GGA-PBE run on tetragonal NbTaHfC3 (I4mm), neutral C-site vacancy (next to 1 Hf, 1 Nb and 4 Ta), 30-site supercell finished: average outward movement of the atoms coordinating the defect site = 0.102 Å, largest displacement of a host atom = 0.126 Å
GGA-PBEsol run on alpha-Ga2O3 (R-3c), neutral Ga vacancy, 40-atom cell finished: average outward movement of the atoms coordinating the defect site = 0.155 Å, largest displacement of a host atom = 0.254 Å
GGA-PBE run on orthorhombic ordered WGe0.5Si0.5O4 (Pmmm), neutral Ge-on-W antisite defect (site 1 of 2), 36-site supercell finished: average outward movement of the atoms coordinating the defect site = -0.054 Å, largest displacement of a host atom = 0.147 Å
GGA-PBEsol run on trigonal AlGaNAs (P3m1), neutral Ga-on-Al antisite defect (next to 4 N), 32-site supercell finished: average outward movement of the atoms coordinating the defect site = 0.079 Å, largest displacement of a host atom = 0.095 Å
r²SCAN run on tetragonal ordered W0.25Mo0.75GeSi (P4mm), neutral Ge-site vacancy (next to 5 Ge, 4 Mo and 1 W), 24-site supercell finished: average outward movement of the atoms coordinating the defect site = -0.050 Å, largest displacement of a host atom = 0.184 Å
GGA-PBE run on monoclinic AlGa2AsSb2 (Cm), neutral As-site vacancy (site 2 of 2), 36-site supercell finished: average outward movement of the atoms coordinating the defect site = -0.097 Å, largest displacement of a host atom = 0.630 Å
GGA-PBE run on trigonal Al3PAs2 (P3m1), neutral Al-site vacancy (site 6 of 6), 36-site supercell finished: average outward movement of the atoms coordinating the defect site = -0.162 Å, largest displacement of a host atom = 0.225 Å
r²SCAN run on orthorhombic PtSnS3Se (Ima2), neutral Se-on-S antisite defect (next to 2 Pt and 1 Sn), 24-site supercell finished: average outward movement of the atoms coordinating the defect site = 0.020 Å, largest displacement of a host atom = 0.044 Å
r²SCAN run on Ti3IrSi4 (Pm), neutral Si vacancy (site 2 of 4), 32-atom cell finished: average outward movement of the atoms coordinating the defect site = -0.005 Å, largest displacement of a host atom = 0.157 Å
GGA-PBE run on PbRu3O8 (Cmmm), neutral O vacancy (next to 1 O, 1 Pb and 2 Ru), 24-atom cell finished: average outward movement of the atoms coordinating the defect site = -0.259 Å, largest displacement of a host atom = 0.806 Å
GGA-PBE run on Ta3Nb2VN6 (P3), neutral N vacancy (next to 1 Nb, 3 Ta and 1 V), 36-atom cell finished: average outward movement of the atoms coordinating the defect site = -0.005 Å, largest displacement of a host atom = 0.091 Å
r²SCAN+D3(BJ) run on Bi4Se3Te3 (Cm), neutral Te vacancy (site 1 of 3), 30-atom cell finished: average outward movement of the atoms coordinating the defect site = -0.197 Å, largest displacement of a host atom = 0.215 Å